DFT results

Task: estimate the r2SCAN result for Co<sub>2</sub>NiAl<sub>3</sub> (P-3m1).
Answer: calculated band-gap energy 0.0 eV

Task: estimate the DD-r²SCANH result for K<sub>3</sub>VO<sub>4</sub> (P2<sub>1</sub>3).
Answer: DD-r2SCANH minimum direct gap minus fundamental gap 0.00 eV

Task: estimate the HSE06 result for LaOSe (P21/c).
Answer: net spin moment 0.0 Bohr magnetons per atom

Q: What does r²SCAN+rVV10 give for SnMoAs<sub>22</sub>Te<sub>12</sub>Se<sub>24</sub> (P1)?
A: The calculated band-gap energy is 0.0 eV.

Q: What does r²SCAN+rVV10 give for the (0001) face of GaTe (R-3m)?
A: The surface energy is 0.1 J m⁻².

Q: What does r2SCAN give for CsAg<sub>2</sub>PaTe<sub>4</sub> (C2/m)?
A: The ΔH<sub>f</sub> is -0.8 eV/atom.

Task: estimate the r2SCAN result for Co<sub>2</sub>NiSn<sub>6</sub> (Immm).
Answer: net spin moment 0.0 Bohr magnetons per atom

Task: estimate the r2SCAN result for Zr<sub>5</sub>HgC<sub>4</sub> (R-3m) (nonmagnetic calculation).
Answer: atomic volume 15 Å^3/atom